Simulation summary

| Formula | Space group | System | Theory | Remark | Result |
|---|---|---|---|---|---|
| SmSb2O4Br | P4/mmm, tetragonal | - | MACE-MPA-0 (machine-learned potential) | - | elastic constant C44 19.20 GPa; Poisson's ratio (Hill average) 0.315; longitudinal speed of sound in a polycrystal 4.560 km/s; transverse speed of sound in a polycrystal 2.369 km/s; elastic Debye temperature 308.4 K |
| Ba3OTe2 | P-3m1, trigonal | - | HSE06 hybrid DFT | - | energy of formation -2.03 eV/atom |
| Hf4CuGeC2 | P-6m2, hexagonal | - | HSE06 hybrid DFT | doubtful: it includes the strain energy of another functional's geometry | energy of formation -0.69 eV/atom |
| Cs2Pd2PtSe4 | Fmmm | - | MACE-MPA-0 (machine-learned potential) | - | volume 30.6 Å³/atom |
| ZrW3B4 | Pmm2, orthorhombic | - | PET-OMAD-S (machine-learned potential) | - | shear modulus (Hill average) 164.2 GPa; Young's modulus (Hill average) 409.1 GPa; Poisson's ratio (Hill average) 0.245; longitudinal speed of sound in a polycrystal 6.094 km/s; transverse speed of sound in a polycrystal 3.539 km/s; elastic Debye temperature 528.0 K |
| NiAs-type scandium monotelluride | - | +3% strain along [11-20], no Poisson relaxation | HSE06 hybrid DFT | - | lowest optical phonon at the zone centre (negative if imaginary) 115.8 cm⁻¹ |
| Mg2SiGeAs4 | I-4, tetragonal | - | WC | - | hole mass (harmonic mean over directions) 0.190 m_e; shear modulus (Hill average) 25.47 GPa; Young's modulus (Hill average) 66.81 GPa; elastic constant C11 91.87 GPa; elastic constant C12 43.05 GPa |
| ScInAl2N4 | P-4m2, tetragonal | -2.4% equibiaxial strain in (100) | PET-MAD-S 1.6 (machine-learned potential) | - | volume 12.2 Å³/atom |
| YAu2Al3 | P6/mmm, hexagonal | - | DFT-LDA | - | volume 17.9 Å³/atom |
| Heusler TiNi2Al | - | - | rVV10 | - | density of states within about 0.2 eV of the Fermi level 0.888 states/eV per atom; mean Fermi velocity 2.990 10⁵ m/s |
| Mo3S2Te4 | P3m1, trigonal | - | rVV10 | - | lowest optical phonon at the zone centre (negative if imaginary) 13.27 cm⁻¹ |
| CaAg2S2 | P-3m1, trigonal | - | r2SCAN meta-GGA | - | volume 20.7 Å³/atom |
| Mg3HgZn4Se8 | P3m1, trigonal | - | DFT (PBEsol) | without LO-TO splitting | top optical phonon 323 cm-1 |
| Bi2In2S | R-3m | - | HISS | - | theoretical band gap 0.00 eV |
| Cs2H2FI3 | Fmm2, orthorhombic | - | DFT (PBEsol) | - | volume 38.0 Å³/atom |
| SrCaSbI | R3m, rhombohedral | - | WC | - | theoretical smallest direct gap 1.392 eV |
| Ba2Zn2SiSn | P-6m2, hexagonal | - | DFT (PBEsol) | - | elastic constant C33 62.56 GPa; elastic constant C44 28.60 GPa; Drude plasma energy (mean over directions) 2.250 eV; Drude plasma energy (in the basal plane) 2.626 eV; Drude plasma energy (along c) 1.178 eV; resistivity times mean free path, ρλ (mean over directions) 46.86 10⁻¹⁶ Ω m² |
| Ca3Zn3Bi2SbH3 | R3, rhombohedral | - | DFT (PBEsol) | doubtful | static permittivity 25.2 |
| CaSnN2 | I-42d | - | DFT (PBEsol) | without LO-TO splitting | top optical phonon 646 cm-1 |
| RuO4 (ruthenium(VIII) oxide) | C2/c, monoclinic | - | DD-PBE0 | - | theoretical band gap 5.55 eV |
| Li2Tl2STe2Se | C2, monoclinic | - | HSE06 hybrid DFT | - | volume 29.4 Å³/atom |
| Na4Au2PAs | Amm2, orthorhombic | - | HSE06 hybrid DFT | - | theoretical band gap 0.78 eV |
| NiIn2 | Fm-3m, cubic | +2% biaxial strain in (001), no Poisson relaxation | r²SCAN+rVV10 | - | density of states within about 0.2 eV of the Fermi level 0.440 states/eV per atom; mean Fermi velocity 9.841 10⁵ m/s; energy relative to the unstrained cell 10.19 meV/atom; mean in-plane stress, positive in tension 4.012 GPa |
| Ru3Si2 | P-3m1 | - | MS-PBEl | - | volume 13.8 Å³/atom |
| Ta2W2CN3 | Pmm2, orthorhombic | - | SCAN | - | density of states within about 0.2 eV of the Fermi level 0.307 states/eV per atom |
| hexagonal magnesium diboride | - | shear strain of +4.5% between the [1-100] and [11-20] directions | DFT-LDA | - | density of states within about 0.2 eV of the Fermi level 0.227 states/eV per atom; mean Fermi velocity 8.464 10⁵ m/s; energy relative to the unstrained cell 10.89 meV/atom; shear stress 8.444 GPa |
| CdSnSeO6 | P312 | - | MACE-MPA-0 (machine-learned potential) | - | bulk modulus 108 GPa |
| InAl3P2SbAs | Amm2 | - | MS0 | - | energy of formation -0.44 eV/atom |
| Au7Ga | Fm-3m | - | DFT (PBEsol) | - | bulk modulus 162 GPa |
| RhPtZnSn | Pmmm, orthorhombic | - | r2SCAN meta-GGA | - | volume 15.5 Å³/atom |
| B2AsP | Pmc21, orthorhombic | - | DFT (PBEsol) | - | highest zone-centre vibration of the computed cell 784.0 cm⁻¹; energy of mixing from BP and BAs in the P63mc structure 7.674 meV/atom |
| Sc3In2AlN6 | P2/m | - | PET-OMAD-S (machine-learned potential) | - | shear modulus (Hill average) 129.2 GPa; Young's modulus (Hill average) 317.9 GPa; Poisson's ratio (Hill average) 0.230; longitudinal speed of sound in a polycrystal 7.911 km/s; transverse speed of sound in a polycrystal 4.684 km/s; elastic Debye temperature 691.0 K |